crystal & symmetry & functional & result \\
\hline
C$_{18}$H$_{22}$Cl$_{4}$N$_{10}$O$_{3}$Re$_{2}$ & No. 12 & r²SCAN+rVV10 & nearest neighbours (C–H) 1.07 Å; nearest neighbours (C–N) 1.15 Å; nearest neighbours (Re–O) 1.70 Å; nearest neighbours (Re–Cl) 2.41 Å \\
Sr$_{7}$CaCo$_{2}$Fe$_{6}$O$_{24}$ & No. 38 & r²SCAN+U & nearest neighbours (Fe–O) 1.90 Å; nearest neighbours (Co–O) 1.91 Å; nearest neighbours (Ca–O) 2.62 Å; nearest neighbours (Sr–O) 2.63 Å \\
Ba$_{6}$S$_{5}$ & No. 12 & r²SCAN+rVV10 & nearest neighbours (Ba–S) 3.10 Å \\
BaCdBiF & No. 129 & r²SCAN+rVV10 & nearest neighbours (Ba–F) 2.68 Å; nearest neighbours (Cd–Bi) 2.99 Å \\
RhIn6Bi2 & P-62m & r²SCAN+rVV10 & nearest neighbours (Rh–In) 2.80 Å; nearest neighbours (In–Bi) 3.12 Å \\
C$_{22}$H$_{12}$S & No. 4 & r²SCAN+rVV10 & nearest neighbours (C–H) 1.08 Å; nearest neighbours (C–C) 1.36 Å; nearest neighbours (C–S) 1.74 Å \\
Y$_{6}$AgSe$_{4}$ & No. 63 & r²SCAN+rVV10 & nearest neighbours (Y–Se) 2.80 Å; nearest neighbours (Ag–Y) 3.01 Å \\
La5B4N9 & Pbcm & r²SCAN & nearest neighbours (B–N) 1.42 Å; nearest neighbours (La–N) 2.40 Å \\
TaNiPt$_{6}$ & No. 69 & r²SCAN & nearest neighbours (Pt–Pt) 2.70 Å; nearest neighbours (Ni–Pt) 2.74 Å; nearest neighbours (Ta–Pt) 2.74 Å \\
Pt$_{3}$Ag & No. 166 & r²SCAN & nearest neighbours (Ag–Ag) 2.77 Å; nearest neighbours (Pt–Pt) 2.77 Å \\
Cs3Li2UCl9 & P-3m1 & r²SCAN+U & nearest neighbours (Li–Cl) 2.34 Å; nearest neighbours (U–Cl) 2.63 Å; nearest neighbours (Cs–Cl) 3.57 Å \\
CaMgGa2 & P4/mmm & r²SCAN & nearest neighbours (Mg–Ga) 2.86 Å; nearest neighbours (Ca–Ga) 3.19 Å \\
Sc$_{4}$In$_{5}$Al$_{2}$ & No. 10 & r²SCAN & nearest neighbours (Al–Al) 2.61 Å; nearest neighbours (In–Al) 2.84 Å; nearest neighbours (Sc–Al) 2.94 Å; nearest neighbours (In–In) 3.00 Å \\
Sr$_{7}$H$_{12}$At$_{2}$ & No. 174 & r²SCAN & nearest neighbours (Sr–H) 2.40 Å; nearest neighbours (H–At) 3.38 Å \\
KCdAsF$_{6}$ & No. 149 & r²SCAN & nearest neighbours (As–F) 2.06 Å; nearest neighbours (Cd–F) 2.24 Å; nearest neighbours (K–F) 2.68 Å \\
PdPt$_{3}$In$_{2}$Te$_{6}$ & No. 164 & r²SCAN+rVV10 & nearest neighbours (Pt–Te) 2.64 Å; nearest neighbours (Pd–Te) 2.74 Å; nearest neighbours (Pt–In) 2.82 Å \\
La$_{4}$Ni$_{3}$Ge & No. 25 & r²SCAN & nearest neighbours (Ni–Ni) 2.42 Å; nearest neighbours (Ni–Ge) 2.48 Å; nearest neighbours (La–Ni) 2.72 Å \\
MgAg$_{5}$Zn$_{6}$ & No. 71 & r²SCAN & nearest neighbours (Ag–Zn) 2.70 Å; nearest neighbours (Mg–Zn) 2.81 Å \\
Mg8Mn & I4/mmm & r²SCAN & nearest neighbours (Mg–Mg) 3.03 Å; nearest neighbours (Mg–Mn) 3.07 Å \\
CaCuAu$_{11}$ & No. 12 & r²SCAN & nearest neighbours (Cu–Au) 2.63 Å; nearest neighbours (Au–Au) 2.75 Å; nearest neighbours (Ca–Au) 3.20 Å \\
Cs$_{2}$SnIBrCl$_{2}$ & No. 107 & r²SCAN+rVV10 & nearest neighbours (Sn–Cl) 2.77 Å; nearest neighbours (Sn–Br) 2.90 Å; nearest neighbours (Sn–I) 3.21 Å; nearest neighbours (Cs–Cl) 3.62 Å; nearest neighbours (Cs–Br) 3.71 Å \\
TlNbCl$_{6}$ & No. 15 & r²SCAN+rVV10 & nearest neighbours (Nb–Cl) 2.36 Å; nearest neighbours (Tl–Cl) 3.43 Å \\
olivine-type NaLuSiO$_{4}$ & - & r²SCAN & nearest neighbours (Si–O) 1.61 Å; nearest neighbours (Lu–O) 2.16 Å; nearest neighbours (Na–O) 2.36 Å \\
BeAl2Po4 & I-4 & r²SCAN+rVV10 & nearest neighbours (Be–Po) 2.57 Å; nearest neighbours (Al–Po) 2.73 Å \\
Hf$_{15}$In$_{4}$Al & No. 123 & r²SCAN & nearest neighbours (Hf–Al) 3.05 Å; nearest neighbours (Hf–Hf) 3.05 Å; nearest neighbours (Hf–In) 3.11 Å \\
Ba$_{13}$Sn$_{8}$Si$_{6}$As$_{22}$ & No. 121 & r²SCAN+rVV10 & nearest neighbours (Si–As) 2.35 Å; nearest neighbours (Sn–As) 2.72 Å; nearest neighbours (Ba–As) 3.23 Å \\
Ni$_{3}$Pt & No. 12 & r²SCAN & nearest neighbours (Ni–Ni) 2.48 Å; nearest neighbours (Ni–Pt) 2.56 Å \\
SrAu$_{5}$Ga & No. 119 & r²SCAN & nearest neighbours (Au–Ga) 2.66 Å; nearest neighbours (Au–Au) 2.81 Å; nearest neighbours (Sr–Au) 3.12 Å \\
BaFeCr2O8 & P-1 & r²SCAN+U & nearest neighbours (Cr–O) 1.63 Å; nearest neighbours (Fe–O) 2.03 Å; nearest neighbours (Ba–O) 2.83 Å \\
La$_{5}$Ir$_{2}$Ag$_{2}$ & No. 64 & r²SCAN & nearest neighbours (La–Ir) 2.94 Å; nearest neighbours (La–Ag) 3.24 Å \\
RbZnIn2Br5 & I4/mcm & r²SCAN+rVV10 & nearest neighbours (Zn–Br) 2.41 Å; nearest neighbours (In–Br) 3.23 Å; nearest neighbours (Rb–Br) 3.55 Å \\
Ti$_{2}$Nb$_{3}$Zn$_{2}$ & No. 12 & r²SCAN & nearest neighbours (Zn–Zn) 2.62 Å; nearest neighbours (Nb–Zn) 2.71 Å; nearest neighbours (Nb–Nb) 2.76 Å; nearest neighbours (Ti–Zn) 2.76 Å \\